Simulation summary

w-aluminium nitride, Y(Al)-N(i) complex, charge 0, spin 1/2, about Cs symmetry, nucleus: Al with 4 N at 1.85 to 1.90 Å, 4.41 Å from the atom with the most spin, mean of 2 alike by r²SCAN on HSE06 geometries (remark: the isotropic part lacks core polarization) -> ²⁷Al isotropic hyperfine coupling constant 3.78 MHz, ²⁷Al anisotropic hyperfine constant b (A∥ = a + 2b) 0.61 MHz